Simulation summary

Within PET-OMat-S (machine-learned potential), WMo in Pm-3m (at the lattice parameters of NbW) is found to have a compression modulus of 207 GPa.
Cu was studied in LDA, where its compression modulus equals 186 GPa. Experimentally, it has a bulk modulus of 139 GPa (99.90% pure).